At the r2SCAN+U level, CsSr2UO5 (space group Immm) shows a theoretical direct band gap of 2.52 eV and a theoretical SOC-corrected band gap of 2.21 eV. According to r2SCAN meta-GGA, LiPa<sub>2</sub>Pt<sub>3</sub> (space group #12) has an imaginary part of the interband dielectric function at 3 eV of 15 and an imaginary part of the interband dielectric function at 5 eV of 12. According to r2SCAN meta-GGA, Ta4Nb4Pd (space group I4/mmm) has a d<sub>NN</sub>(Ta–Nb) of 2.83 Å and a d<sub>NN</sub>(Ta–Pd) of 2.84 Å. At the r2SCAN meta-GGA level, La<sub>3</sub>PdGa<sub>10</sub> (space group #47) shows a nearest-neighbour Ga–Ga distance of 2.44 Å, a d<sub>NN</sub>(Pd–Ga) of 2.56 Å and a d<sub>NN</sub>(La–Ga) of 3.25 Å. According to r2SCAN+U, NiCr<sub>3</sub>(PO<sub>4</sub>)<sub>4</sub> (space group #6) has an electron effective mass m<sub>n</sub>* (density of states) of 6.7 m_e, a conduction-band effective DOS at 300 K of 4.3e+20 cm^-3, an E(next same-spin CB) − E(lowest CB) of 2.06 eV, a hole mass of 11 m_e, an effective hole mass for density of states calculations of 12 m_e and an effective valence band density of states (300 K) of 1e+21 cm^-3. At the r2SCAN meta-GGA level, zvyagintsevite (Pd<sub>3</sub>Pb) shows an unscreened intraband plasma energy of 1.81 eV, a lowest volume plasmon energy E<sub>p</sub> of 20.70 eV, a negative of the ratio of the real to the imaginary part of the permittivity at 633 nm of 0.43, a solar absorptivity of the opaque material of 34 %, a luminous transmittance of a 10 nm thick film of 14 % and an average interband dielectric loss factor ε″ over the 800–2500 nm band of 43. At the r2SCAN meta-GGA level, Rh3CuB2 (space group C2/m) shows a Rh 4d PDOS at E<sub>F</sub> (states/eV/Rh atom) of 0.64, a Cu 3d PDOS at E<sub>F</sub> (states/eV/Cu atom) of 0.20 and a B 2p PDOS at E<sub>F</sub> (states/eV/B atom) of 0.13. According to r2SCAN shifted to the HSE06 gap, Cu<sub>2</sub>AmO<sub>2</sub>(PO<sub>4</sub>)<sub>2</sub> (space group #12) has a theoretical onset–gap separation (E<sub>onset</sub> − E<sub>gap</sub>) of 0.12 eV, a direct absorption onset at α = 10 μm⁻¹ of 3.42 eV, an α<sub>direct</sub> at λ = 589 nm of 0.00 per μm and an ideal solar cell efficiency for a 0.5 μm thick absorber with direct absorption only of 6.4 %.